PBEsol+D3 run on rock-salt SrO [Fm-3m], -2.4% biaxial strain in the (110) plane finished: calculated min. direct gap = 3.090 eV; vs expt.: unstrained SrO (NaCl structure, Fm-3m): smallest direct gap 5.79 eV (2 K, at X)
DFT (r2SCAN) run on Ti2Fe3S4 [Cm] (remark: doubtful: two programs disagree under PBEsol) finished: mixing energy relative to Ti5S4 and Fe5S4 in the I4/m structure = -26.97 meV/atom